We ran r2SCAN meta-GGA on S bound to the Ti vacancy in TiC (space group Fm-3m) (5 Ti and 6 C around the S atom, C of the host moved out of lattice position) (remark: not checked against measurements; the lowest interstitial has a host atom off its site, which may take a high barrier to reach; in the undisturbed crystal it would dissolve less, bind to vacancies much more strongly and perhaps move faster; the lone vacancy reconstructs, with host C displaced off the lattice sites) and found that its interstitial S–vacancy binding energy without zero-point correction (positive = attractive) is 3.71 eV and its Eb of interstitial S to the vacancy (with ZPE, Eb > 0 for attraction) is 3.71 eV.
We ran r2SCAN+rVV10 on rescaled r2SCAN geometries on S trapped at a vacancy of N in Ti2N (space group P42/mnm) (S next to 6 Ti) (remark: not checked against measurements; the lowest interstitial has a host atom off its site, which may take a high barrier to reach; in the undisturbed crystal it would dissolve less, bind to vacancies more strongly and perhaps move faster) and found that its interstitial S–vacancy binding energy without zero-point correction (positive = attractive) is 1.94 eV and its zero-point-corrected vacancy binding energy E_bind of interstitial S (ZPE from r2SCAN, positive when binding is favorable) is 1.93 eV.
When S trapped at a vacancy of Al in ScAl (space group Pm-3m) (S next to 1 Al and 4 Sc) is calculated with r2SCAN meta-GGA (remark: not checked against measurements), the interstitial S–vacancy binding energy without zero-point correction (positive = attractive) is 1.47 eV and the Eb of interstitial S to the vacancy (with ZPE, Eb > 0 for attraction) is 1.48 eV.